Compound, Symmetry, Method, D(E_F) [per eV per atom]
ScPd2Au, "P4/mmm, tetragonal", r2SCAN, 0.19
Sc4RhPd2, "R-3m, rhombohedral", r2SCAN, 0.43